Simulation summary

tetradymite (Bi2Te2S) (R-3m), S vacancy by HSE06 (remark: further charges may be stable) => transition level above valence band (+2/0) 0.73 eV, transition level below conduction band (+2/0) 0.05 eV
SiB3 (Imma), In on Si's site, site 8h at 0 0.15 0.0 by DD-RSH-CAM => transition level above valence band (+1/0) 0.62 eV, transition level below conduction band (+1/0) 1.52 eV, transition level above valence band (0/-1) 1.34 eV, transition level below conduction band (0/-1) 0.80 eV
chalcopyrite BeGeAs₂, interstitial H atom by DD-RSH-CAM => transition level above valence band (+1/-1) 0.94 eV, transition level below conduction band (+1/-1) 0.35 eV
TmPtSb (F-43m, no. 216), interstitial H atom by HSE06 (remark: further charges may be stable; 4f levels left out) => transition level above valence band (+1/-1) 0.07 eV, transition level below conduction band (+1/-1) 0.55 eV